DFT results

Within r2SCAN+rVV10, a film of AgSbF6(110) [Ia-3] on AlF3(10-14) [R-3c] is found to have a work of separation of 0.66 J/m², a shortest distance across of 1.89 Å and an interface dipole of -1.57 eV.
a film of ThRh3(100) [Pm-3m] on CaAgP(10-10) [P-62m] was studied in r2SCAN+rVV10 (remark: this method failed a lab check: work of separation), where its work of separation equals 3.65 J/m².
a film of MoP(10-11) [P-6m2] on TmN(100) [Fm-3m] was studied in r2SCAN+rVV10, where its shortest distance across equals 2.15 Å and its interface dipole equals 1.17 eV.
Within r2SCAN+rVV10 with HSE06 band edges, Ibam Ba2ZnBi2(110) on P-3m1 Nd2O2S(0001) (remark: 4f levels left out) is found to have a valence offset (film less substrate) of 3.25 eV and a conduction offset (film less substrate) of -0.61 eV.
Within r²SCAN, a crystalline Nb3Rh/a-ZrO2 gate stack, with 2 O/nm² at the interface (remark: a learned potential made the glass) is found to have a work function of the parted electrode of 4.730 eV and a unrelaxed work of separation of 3.785 J/m².
the Sn(100) [I4_1/amd]/InGaAs2(100) [P-4m2] [zincblende (110)] interface was studied in r2SCAN+rVV10 with HSE06 band edges (remark: this method failed a lab check: a barrier's change between two metals on one substrate), where its electron barrier equals 0.11 eV and its hole barrier equals 0.45 eV.
Within r2SCAN+rVV10 with HSE06 band edges, P-31m InSiTe3(0001) on P63mc InN(0001)A is found to have a valence offset (film less substrate) of 0.96 eV and a conduction offset (film less substrate) of 1.15 eV.
Within r2SCAN+rVV10 with HSE06 band edges, the WC(11-20) [P-6m2]/ZrO2(210) [Pca2_1] interface (remark: this method failed a lab check: a barrier's change between two metals on one substrate) is found to have an electron barrier of 1.37 eV and a hole barrier of 4.13 eV.